{"formula": "pseudowollastonite-type O3SiSr", "xc": "r²SCAN", "effective hole mass along a direction tilted 2° from the normal to the a–b plane [m_0]": 4.0, "hole band mass in a direction inclined at 2° to [100] [m_0]": 20, "b-axis hole mass mh,b [m_0]": 22}
{"formula": "B2 BrRb", "xc": "r2SCAN+rVV10", "number of 4p electrons per rubidium atom in filled states": 6.0, "centroid of the occupied Rb 4p PDOS (E_VBM = 0) [eV]": -9.36, "number of 4p electrons per bromine atom in filled states": 5.8, "centroid of the occupied Br 4p PDOS (E_VBM = 0) [eV]": -0.79}
{"formula": "monoclinic CuGe3Y", "sg": "P2/m", "xc": "r²SCAN", "ΔEf [eV per atom]": -0.41}
{"formula": "hexagonal Al3CoZr2", "sg": "P63/mmc", "xc": "r²SCAN", "mean imaginary part of the interband dielectric function from 800 to 2500 nm": 40}